First-principles data

Crystal	Symmetry	System	Theory	Remark	Result
a Si dangling bond (backed by two C and one N) with added S near the interface of nitrided SiO2 on 4H-SiC(11-20)	-	0.7 Å into the 4H-SiC from interface 2	HSE06	one site in one model	total spin magnetization in charge state 0 1 μ_B; nearest-neighbour distance of the S atom (S–Si), q = 0 2.076 Å; IAO partial charge on S (charge state 0) -0.17 e; highest Hirshfeld atomic spin density, on S, q = 0 0.74 μ_B
gaseous benzotriazole	-	-	G0W0@ωB97X-D3(BJ)//ωB97X-D3(BJ)	-	ionization energy of occupied level 7, counted from the highest, degenerate levels grouped 13.2 eV; ionization energy of occupied level 8, counted from the highest, degenerate levels grouped 13.5 eV; ionization energy of occupied level 9, counted from the highest, degenerate levels grouped 15.4 eV; ionization energy of occupied level 10, counted from the highest, degenerate levels grouped 15.7 eV; ionization energy of occupied level 11, counted from the highest, degenerate levels grouped 15.9 eV; ionization energy of occupied level 12, counted from the highest, degenerate levels grouped 17.5 eV
SiO₂(101) (α-cristobalite, 4.9 single silanols/nm²)	-	band of the antisymmetric N-C stretch of CH3 bonded to N (3 modes per cell) at the reacting site after the step La-O-H* + Hf(NMe2)4 → La-O-Hf(NMe2)3* + HNMe2 (earlier: LaCp3 binds at O-H and loses Cp as CpH, then H2O replaces the grafted group's Cp with OH, releasing CpH (twice)), cell area 1.6 nm²	PBEsol	not checked against measurements; another conformer than in r2SCAN+rVV10; other bonds also changed, which the equation doesn't show; the product may have lower forms; rough, from few k-points	IR intensity per cell summed over both in-plane directions 49 km/mol
In-for-Si substitution near the interface of a-SiO₂ capping a-InGaZnO₄ (model 2)	-	3.0 Å deep in the a-SiO₂ layer measured from interface 1, bonded to 4 O	HISS	one site in one model; involves a charge at which the stack's own anions bond to each other; the same calculation in HSE06 missed its lab check	U_eff (q = 0) -0.16 eV
amorphous InGaZnO_x (In/Ga/Zn molar ratio 1/3/6)	-	Ga atom (bonded to 4 O; 3.33 Å from the defect) at interstitial H (charge -1; as H on metal; nearest metals Zn at 1.6 Å, Zn at 1.7 Å, Zn at 2.8 Å, Zn at 2.8 Å and Ga at 2.9 Å)	r²SCAN	not checked against measurements; a learned potential made the glass; usually not the lowest form at this charge; includes a lasting rearrangement of the glass; without the cell's charged background, about 0.2 eV higher per unit of positive charge; with the core hole its sign may differ	Ga 1s XPS binding energy shift (initial-state approximation) referenced to the mean of all Ga sites in the defect-free film 0.07 eV; initial-state ΔBE(Ga 1s) vs. the same atom without the defect -0.20 eV
orthorhombic Ni₂Si	Pnma	Fe diffusing by the vacancy mechanism, replacing nickel, paired with a nickel vacancy, b the shortest and c the longest axis	optB86b-vdW on r²SCAN geometries	not checked against measurements; activation energies built on it missed their lab check	diffusion barrier along [010] 1.23 eV; upper estimate of the hopping barrier for two-dimensional migration within the (100) plane 1.54 eV; upper bound on the migration barrier for three-dimensional diffusion 1.88 eV; maximum saddle-point energy of the dopant-moving jumps, with the lowest dopant–vacancy pair as zero 1.23 eV
the gas-phase protolysis TaH(CH3O)4 + H2 → TaH2(CH3O)3 + CH3OH	-	-	ωB97X-D3(BJ)	-	Δ_rS(298 K, 1 bar) 53.7 J/(mol K); zero-point energy difference (products minus reactants) 17.2 kJ/mol
reaction C₂H₂* → CHC* + H* on Ru/Si-terminated CsCl-type RuSi(110) with 9.3 SiCl per nm² preadsorbed	-	surface cell area 0.97 nm²	harmonic transition-state theory on rev-vdW-DF2	this method missed its lab check on clean surfaces' barriers; the layer has a lower arrangement that the search missed; the surface itself rearranges; the layer rearranges into a lower form than its reference	log10 of the reactive sticking probability at 300 °C, assuming no blocking by the layer -7.6
hexagonal WC	P6̄m2	Fᵢ diffusion, kick-out path with F replacing lattice C, fastest axis [001], F₂ pressure of 1 bar, dilute limit, compound formation neglected	r²SCAN+rVV10 + harmonic transition-state theory on rescaled r²SCAN geometries and vibrations	not checked against measurements; a lower path may have been missed	log10 P (permeability in atoms/m/s, T = 100 °C) -61.6; log10 P (permeability in atoms/m/s, T = 400 °C) -26.0; log10 P (permeability in atoms/m/s, T = 800 °C) -9.4
cubic Y₂O₃	Ia3̄	Bi substitutional on Y (Bi_Y), 6-fold O-coordinated Y site, mean distance 2.28 Å, total magnetic moment 0 μB for q = +2 and 1 μB for q = +1	DD-r²SCAN	one charge is never the lowest (negative U); such values missed their lab check	emission bandwidth at 0 K for electron capture by a center of charge +2 0.72 eV
reaction Ru(dmpd)2* → Ru(CH3C(CH)CHC(CH2)CH3)(dmpd)* + H* on Ru(10-15) precovered with 11.8 H per nm²	-	1.69 nm² cell, dmpd: 2,4-dimethylpentadienyl	harmonic transition-state theory on rev-vdW-DF2	this method missed its lab check on clean surfaces' barriers; an adsorbed state may be short-lived; may be too fast, as any rise to the separated fragments isn't counted	log10 of the forward rate constant in s⁻¹ at 200 °C 13.0; log10 of the forward rate constant in s⁻¹ at 300 °C 13.1; log10 of the forward rate constant in s⁻¹ at 400 °C 13.1
NaCl-type ZnS with Mg substituting 25% of the cations	-	zero pressure, one Zn₃₆Mg₁₂S₄₈ SQS	r²SCAN+rVV10	-	cell volume divided by the number of cation sites 32.88 Å^3